Calculated properties

Formula; Case; Theory; Remark; Piezoelectric coefficient e33 [C m⁻²]; Piezoelectric coefficient e31 [C m⁻²]; Piezoelectric coefficient e32 [C m⁻²]; Piezoelectric coefficient e15 [C m⁻²]; Piezoelectric coefficient e24 [C m⁻²]
polar Pca2₁ phase of Hf0.5Zr0.5O2 with 3.12 cat.% Mn and compensating vacancies on 1.56% of O sites; unstressed, one Zr16Hf15MnO63 special quasi-random structure, single-domain, long axis labelled 1, positive 3 along the polarization relative to the fluorite parent phase; LDA; not checked against measurements; -1.48; -1.08; -1.50; -0.14; 0.73